Task: estimate the r2SCAN result for CaSnGeO5 (P-1).
Answer: average surface energy γ<sub>avg</sub> of the Wulff particle 1.20 J/m2, dominant facet family's share of the equilibrium crystal shape (ECS) area 33 %, flatness of the Wulff polyhedron 1.5, elongation of the equilibrium crystal habit 1.063, equilibrium crystal shape (ECS) sphericity Ψ 0.88 and formation energy of a 5 nm nanoparticle -2.172 eV per atom

Task: estimate the r2SCAN+rVV10 result for lanthanum nickel sulfide (La<sub>2</sub>NiS) (R-3m).
Answer: average surface energy γ<sub>avg</sub> of the Wulff particle 0.883 J/m2, dominant facet family's share of the equilibrium crystal shape (ECS) area 69 %, flatness of the Wulff polyhedron 1, elongation of the equilibrium crystal habit 1.06, equilibrium crystal shape (ECS) sphericity Ψ 0.89 and formation energy of a 5 nm nanoparticle -1.028 eV per atom

Task: estimate the r2SCAN result for the Mn-Pd-Bi compound MnPd<sub>6</sub>Bi (Fm-3m).
Answer: average surface energy γ<sub>avg</sub> of the Wulff particle 1.302 J/m2, flatness of the Wulff polyhedron 1, elongation of the equilibrium crystal habit 1, equilibrium crystal shape (ECS) sphericity Ψ 0.94 and formation energy of a 5 nm nanoparticle -0.135 eV per atom

Task: estimate the r2SCAN result for Cd(C<sub>5</sub>H<sub>3</sub>O<sub>2</sub>N<sub>2</sub>)(N<sub>3</sub>) (P2<sub>1</sub>/c).
Answer: average surface energy γ<sub>avg</sub> of the Wulff particle 0.19 J/m2, dominant facet family's share of the equilibrium crystal shape (ECS) area 35 %, flatness of the Wulff polyhedron 1.37, elongation of the equilibrium crystal habit 1.04, equilibrium crystal shape (ECS) sphericity Ψ 0.85 and formation energy of a 5 nm nanoparticle -0.104 eV per atom

Task: estimate the r2SCAN result for titanium tin oxide (Ti<sub>3</sub>Sn<sub>7</sub>O<sub>20</sub>) (Cmmm).
Answer: average surface energy γ<sub>avg</sub> of the Wulff particle 1.26 J/m2, dominant facet family's share of the equilibrium crystal shape (ECS) area 32 %, flatness of the Wulff polyhedron 1.003, elongation of the equilibrium crystal habit 1.4 and formation energy of a 5 nm nanoparticle -2.163 eV per atom

Task: estimate the r2SCAN result for Sc3GeSe2 (Immm).
Answer: average surface energy γ<sub>avg</sub> of the Wulff particle 0.69 J/m2, flatness of the Wulff polyhedron 1.041, elongation of the equilibrium crystal habit 1.02, equilibrium crystal shape (ECS) sphericity Ψ 0.82 and formation energy of a 5 nm nanoparticle -1.474 eV per atom

Q: What does PBEsol give for rubidium cerium telluride (RbCeTe<sub>2</sub>) (R-3m)?
A: The average surface energy γ<sub>avg</sub> of the Wulff particle is 0.297 J/m2, the dominant facet family's share of the equilibrium crystal shape (ECS) area is 85 %, the flatness of the Wulff polyhedron is 1.03, the elongation of the equilibrium crystal habit is 1, the equilibrium crystal shape (ECS) sphericity Ψ is 0.84 and the formation energy of a 5 nm nanoparticle is -1.159 eV per atom.

Task: estimate the r2SCAN+rVV10 result for cesium indium antimonide (Cs<sub>2</sub>In<sub>7</sub>Sb) (P4mm).
Answer: average surface energy γ<sub>avg</sub> of the Wulff particle 0.54 J/m2, dominant facet family's share of the equilibrium crystal shape (ECS) area 20 %, flatness of the Wulff polyhedron 1.12, elongation of the equilibrium crystal habit 1, equilibrium crystal shape (ECS) sphericity Ψ 0.97 and formation energy of a 5 nm nanoparticle -0.149 eV per atom

Task: estimate the r2SCAN result for uranium zirconium nitride (UZr<sub>2</sub>N<sub>3</sub>) (Pnma) (face: (2 0 3)).
Answer: average surface energy γ<sub>avg</sub> of the Wulff particle 1.506 J/m2, dominant facet family's share of the equilibrium crystal shape (ECS) area 36 %, flatness of the Wulff polyhedron 1.03, elongation of the equilibrium crystal habit 1.08, equilibrium crystal shape (ECS) sphericity Ψ 0.84 and formation energy of a 5 nm nanoparticle -1.625 eV per atom

Task: estimate the r2SCAN+rVV10 result for chalcopyrite CuAlSe2 (I-42d).
Answer: average surface energy γ<sub>avg</sub> of the Wulff particle 0.635 J/m2, dominant facet family's share of the equilibrium crystal shape (ECS) area 39 %, flatness of the Wulff polyhedron 1, elongation of the equilibrium crystal habit 1.23, equilibrium crystal shape (ECS) sphericity Ψ 0.92 and formation energy of a 5 nm nanoparticle -0.627 eV per atom

Task: estimate the r2SCAN result for yttrium zirconium nitride (Y<sub>2</sub>Zr<sub>2</sub>N<sub>3</sub>) (Cm).
Answer: average surface energy γ<sub>avg</sub> of the Wulff particle 1.35 J/m2, dominant facet family's share of the equilibrium crystal shape (ECS) area 65.7 %, flatness of the Wulff polyhedron 1.03, elongation of the equilibrium crystal habit 1.07, equilibrium crystal shape (ECS) sphericity Ψ 0.83 and formation energy of a 5 nm nanoparticle -1.463 eV per atom

Task: estimate the r2SCAN result for gold indium telluride (AuInTe<sub>2</sub>) (I-42m).
Answer: average surface energy γ<sub>avg</sub> of the Wulff particle 0.18 J/m2, dominant facet family's share of the equilibrium crystal shape (ECS) area 61 %, flatness of the Wulff polyhedron 3.29, elongation of the equilibrium crystal habit 1 and formation energy of a 5 nm nanoparticle -0.270 eV per atom

Task: estimate the PBEsol result for thorium boride (ThB<sub>12</sub>) (Fm-3m) (face: (1 0 0)) (remark: with most of the surface rearranged).
Answer: average surface energy γ<sub>avg</sub> of the Wulff particle 2.94 J/m2, flatness of the Wulff polyhedron 1, elongation of the equilibrium crystal habit 1, equilibrium crystal shape (ECS) sphericity Ψ 0.98, formation energy of a 5 nm nanoparticle -0.081 eV per atom and area fraction of {100} facets in the Wulff shape 1.1 %

Task: estimate the r2SCAN+rVV10 result for monoclinic AlGaO<sub>3</sub> (C2/m) (remark: with most of the surface rearranged).
Answer: average surface energy γ<sub>avg</sub> of the Wulff particle 1.24 J/m2, dominant facet family's share of the equilibrium crystal shape (ECS) area 49 %, flatness of the Wulff polyhedron 1.23, elongation of the equilibrium crystal habit 1.14, equilibrium crystal shape (ECS) sphericity Ψ 0.83 and formation energy of a 5 nm nanoparticle -2.643 eV per atom

Q: What does r2SCAN+rVV10 give for KLiO (I4/mmm)?
A: The average surface energy γ<sub>avg</sub> of the Wulff particle is 0.33 J/m2, the dominant facet family's share of the equilibrium crystal shape (ECS) area is 65 %, the flatness of the Wulff polyhedron is 1, the elongation of the equilibrium crystal habit is 1.12, the equilibrium crystal shape (ECS) sphericity Ψ is 0.849 and the formation energy of a 5 nm nanoparticle is -1.438 eV per atom.

Q: What does PBEsol give for tantalum aluminum carbide (Ta<sub>2</sub>Al<sub>4</sub>C<sub>5</sub>) (R-3m)?
A: The average surface energy γ<sub>avg</sub> of the Wulff particle is 1.488 J/m2, the dominant facet family's share of the equilibrium crystal shape (ECS) area is 62 %, the flatness of the Wulff polyhedron is 1.43, the elongation of the equilibrium crystal habit is 1, the equilibrium crystal shape (ECS) sphericity Ψ is 0.83 and the formation energy of a 5 nm nanoparticle is -0.107 eV per atom.

Q: What does r2SCAN+rVV10 give for scandium zirconium nitride (Sc<sub>2</sub>ZrN<sub>3</sub>) (P2/m)?
A: The average surface energy γ<sub>avg</sub> of the Wulff particle is 1.76 J/m2, the flatness of the Wulff polyhedron is 1.001, the elongation of the equilibrium crystal habit is 1, the equilibrium crystal shape (ECS) sphericity Ψ is 0.81 and the formation energy of a 5 nm nanoparticle is -2.038 eV per atom.

Q: What does PBEsol give for zinc-blende CdSe (F-43m)?
A: The average surface energy γ<sub>avg</sub> of the Wulff particle is 0.345 J/m2, the dominant facet family's share of the equilibrium crystal shape (ECS) area is 97 %, the flatness of the Wulff polyhedron is 1, the elongation of the equilibrium crystal habit is 1, the equilibrium crystal shape (ECS) sphericity Ψ is 0.91 and the formation energy of a 5 nm nanoparticle is -0.492 eV per atom.

Q: What does r2SCAN give for potassium palladium sulfide (K<sub>2</sub>PdS<sub>2</sub>) (Immm)?
A: The average surface energy γ<sub>avg</sub> of the Wulff particle is 0.43 J/m2, the dominant facet family's share of the equilibrium crystal shape (ECS) area is 54 %, the flatness of the Wulff polyhedron is 1.22, the elongation of the equilibrium crystal habit is 1.736, the equilibrium crystal shape (ECS) sphericity Ψ is 0.87 and the formation energy of a 5 nm nanoparticle is -0.992 eV per atom.

Q: What does r2SCAN+rVV10 give for ordered ZnTe<sub>0.5</sub>Se<sub>0.5</sub> (P-4m2)?
A: The average surface energy γ<sub>avg</sub> of the Wulff particle is 0.46 J/m2, the dominant facet family's share of the equilibrium crystal shape (ECS) area is 67 %, the flatness of the Wulff polyhedron is 1.01, the elongation of the equilibrium crystal habit is 1, the equilibrium crystal shape (ECS) sphericity Ψ is 0.911 and the formation energy of a 5 nm nanoparticle is -0.560 eV per atom.

Task: estimate the PBEsol result for titanium silicide (Ti<sub>3</sub>Si<sub>4</sub>) (Cmcm).
Answer: average surface energy γ<sub>avg</sub> of the Wulff particle 1.59 J/m2, dominant facet family's share of the equilibrium crystal shape (ECS) area 28 %, flatness of the Wulff polyhedron 1.09, elongation of the equilibrium crystal habit 1.04, equilibrium crystal shape (ECS) sphericity Ψ 0.94 and formation energy of a 5 nm nanoparticle -0.484 eV per atom

Q: What does r2SCAN give for Sc4C2As (R-3m)?
A: The average surface energy γ<sub>avg</sub> of the Wulff particle is 0.99 J/m2, the flatness of the Wulff polyhedron is 1.35, the elongation of the equilibrium crystal habit is 1 and the formation energy of a 5 nm nanoparticle is -0.666 eV per atom.

Task: estimate the r2SCAN result for NbCuO<sub>3</sub>F (P-1).
Answer: average surface energy γ<sub>avg</sub> of the Wulff particle 0.64 J/m2, dominant facet family's share of the equilibrium crystal shape (ECS) area 25 %, flatness of the Wulff polyhedron 1.354, elongation of the equilibrium crystal habit 1.31, equilibrium crystal shape (ECS) sphericity Ψ 0.87 and formation energy of a 5 nm nanoparticle -2.201 eV per atom

Task: estimate the r2SCAN+rVV10 result for BiSr<sub>4</sub>AsO (I4mm).
Answer: average surface energy γ<sub>avg</sub> of the Wulff particle 0.70 J/m2